formula  system  functional  remark  stable charge state q at E_F = E_V (amorphous InGaZnO4) [e]  stable charge state at the CBM of amorphous InGaZnO4 [e]
O-vacancy defect near the interface of an amorphous HfO2 film on amorphous InGaZnO4  distance from interface 2 into the amorphous InGaZnO4: 2.0 Å  TASK  one site in one model; shallow levels aren't counted; a nearby site is lower; a lower state of another sort isn't counted; a lower structure may be missing  2  0.00
an O vacancy with added SH near the interface of amorphous SiO2 on amorphous InGaZnO4  1.3 Å into the amorphous InGaZnO4 from interface 1  hybrid DFT (HSE06)  one site in one model; shallow levels aren't counted; the passivant doesn't stay bonded at the defect; includes a wider rearrangement of the stack; a more oxidized form may be more stable  6  1